First-principles data

the gas-phase reaction CoCp(CO)2 + Si(OH)4 → Co(OSi(OH)3)(CO)2 + CpH, second reactant: a molecular model of a silanol, in a model with no Si-H; surface modeled: silica | ωB97X-D3(BJ) | length of the reacting Co–C bond in the first reactant 2.06 Å | MBO of the reacting Co–C bond in reactant 1 2.08 | Hirshfeld charge q_Co in reactant 1 0.00 e | separation between the H and O atoms of the second reactant's reacting bond 0.96 Å | Mayer bond index for the H-O bond that reacts in the second reactant 0.94